Task: estimate the r²SCAN+rVV10 with HSE06 band edges result for the 2D heterostructure ZrSeS/Mo$_{0.5}$W$_{0.5}$S$_2$ (remark: this method failed a lab check: barrier for holes).
Answer: valence band offset of Mo$_{0.5}$W$_{0.5}$S$_2$ with respect to ZrSeS 0.148 eV

Task: estimate the r²SCAN+rVV10 with HSE06 band edges result for the P4$_2$/nmc Zn$_3$P$_2$ (001)/P2$_1$3 ZrOS (100) heterointerface, lattice match 2.
Answer: valence band offset of Zn$_3$P$_2$ with respect to ZrOS 2.31 eV and conduction band offset of Zn$_3$P$_2$ with respect to ZrOS -0.00332 eV

Q: What does r²SCAN+rVV10 give for the I4/m Hf$_5$Te$_4$ (100)/Pca2$_1$ ZrO$_2$ (110) interface, lattice match 2?
A: The minimum interfacial distance is 2.01 Å and the dipole potential step across the interface is 0.561 eV.

Task: estimate the r2SCAN meta-GGA result for MgHgSn$_2$P$_4$ in I-4, #82.
Answer: shear modulus 31 GPa and tensile modulus 79 GPa

Q: What does r2SCAN meta-GGA give for strontium trisulfide in P-42$_1$m, #113?
A: The shear modulus is 26 GPa and the tensile modulus is 64 GPa.

Task: estimate the r²SCAN+rVV10 with HSE06 band edges result for a Fm-3m NiSi$_2$ (111)/C2/m Y$_2$Si$_2$O$_7$ (110) stack (remark: this method failed a lab check: a barrier's change between two metals on one substrate).
Answer: electron Schottky barrier 2.29 eV and hole Schottky barrier 4.33 eV

Task: estimate the r²SCAN+rVV10 result for the Fm-3m HfN (100)/Fm-3m Ir (111) interface.
Answer: W$_{sep}$ 4.13 J/m2, minimum interfacial distance 2.68 Å and ΔΦ (HfN relative to Ir) -3.38 eV

Q: What does r²SCAN+rVV10 give for Pc Ag2ZnSiS4(010) on I-42d CuInS2(101)?
A: The W$_{sep}$ is 0.573 J/m2, the minimum interfacial distance is 2.30 Å and the dipole potential step across the interface is -0.373 eV.